## SrMg2Si2O7 (Cmcm)
r2SCAN results
density: 3.14 g/cm3
E_compound − E_competing phases: 31 meV atom⁻¹
cohesion energy: 6.00 eV/atom

## LiCu3 (Pm-3m)
r2SCAN results
magnetic moment: 0.00 μB per atom

## Zr4O7(O2) (P1)
r²SCAN with independent particles and G0W0's gap, at 230 nm results
optical birefringence at λ = 230 nm (provided ħω is below the direct bandgap): 0.118
refractive index n at 230 nm (below the direct band gap): 2.52

## KZn2Bi2 (I4/mmm)
r²SCAN+rVV10 results
current spin polarization P (majority minus minority): 0.00 %
vF (rms): 10.38 10⁵ m/s
minimum plasma frequency over all directions: 0.81 eV
resistivity scaling figure of merit ρ0 × λ: 26.2 10⁻¹⁶ Ω m²
ρλ figure of merit along the optimum axis: 17.7 10⁻¹⁶ Ω m²
ρλ along the worst axis: 767.2 10⁻¹⁶ Ω m²